Calculated properties

At the r2SCAN+rVV10 with HSE06 band edges level, Mg_Al in orthorhombic InGaAlSb3 (Imm2) (at the allowed chemical potentials that minimize its formation energy) shows a formation energy (EF = Eg/2) of 0.26 eV. At the r2SCAN with HSE06 band edges level, Mg_i in orthorhombic Rb4Mg3H10 (Cmce) (remark: further charges may be stable) shows a (2+/1+) CTL above the VBM of 3.00 eV, a (2+/1+) CTL below the CBM of 1.46 eV, a (1+/0) CTL above the VBM of 3.04 eV and a (1+/0) CTL below the CBM of 1.43 eV. According to r²SCAN, tetragonal BaPtGa3(101) surface (I4mm) (top layer half a layer of Ba, then Ga and Pt) has a work function Φ of 2.44 eV. At the r2SCAN+rVV10 level, orthorhombic PBr7(011) surface (Pnma) (top layer Br, then 2 Br) shows a surface formation energy of 0.14 J m⁻². At the r²SCAN level, monoclinic Ca2(O2)F2(110) surface (C2/m) (top layer F, then Ca, from the bulk band edges) shows an ionization potential of 6.44 eV. According to r2SCAN with HSE06 band edges, Ga on Ti's site in Ti2O(PO4)2 (P-1) (site 2i at 0.14 0.38 0.31, in the growth that favours it most) (remark: further charges may be stable) has a formation energy (EF = Eg/2) of 0.57 eV. At the r²SCAN level, neutral V_Pt in half-Heusler ScPtSb (Pt-rich chemical potentials) shows a formation energy of 2.40 eV. According to r2SCAN with HSE06 band edges, Ba_C in 4H-SiC (2b position, (x, y, z) = (1/3, 2/3, 0.44), growth chemical potentials giving the defect its lowest E_form) (remark: further charges may be stable) has a ΔEf(q = -2) with the Fermi energy at the VBM of 19.14 eV. At the r2SCAN+rVV10 with HSE06 band edges level, Cu vacancy in Cu2CdGeTeSe3 (Cm) (in the growth that favours it most) shows a formation energy (EF = Eg/2) of 0.12 eV. At the r²SCAN level, tetragonal FeCo3(001) surface (P4/mmm) (top layer Co, then Co and Co and, on the other side, top layer Co, then Co and Fe) shows a mean surface energy γ of 2.71 J m⁻² and an azimuthally averaged mean surface stress (tensile > 0) of 2.7 N/m. According to r²SCAN, interstitial copper (Cu_i) diffusion in zinc blende BN (q = +1) (remark: this method missed its lab check) has a migration energy barrier for 3D percolation of 0.52 eV. At the r2SCAN+rVV10 level, monoclinic Sr6NiIr (C2/m) shows a theoretical energy gap including spin-orbit interaction of 0.00 eV.